{"compound": "Na2PS4Tl", "space_group": "I-42m, No. 121", "system": "(100) surface plane, 7.0 Å thick layer", "method": "PBEsol", "calculated smallest direct gap [eV]": 2.495}
{"compound": "CdCl2-type magnesium chloride", "system": "2D form, 1-layer", "observed": "bulk MgCl2 (R-3m): band gap 9.2 eV", "method": "evGW0@PBEsol", "remark": "doubtful", "calculated smallest direct gap [eV]": 9.802}
{"compound": "alpha-osmium tetraphosphide", "space_group": "P21/c, No. 14", "system": "(010) surface plane, 18.7 Å thick layer", "observed": "bulk OsP4 (h, triclinic, P-1): band gap 0.6 eV (powder, 450 to 500 K, thermal gap, twice the resistivity activation energy, resistivity vs temperature)", "method": "HISS", "calculated smallest direct gap [eV]": 1.359}
{"compound": "TlNbOF4", "space_group": "C2", "method": "HSE06", "calculated smallest direct gap [eV]": 5.339}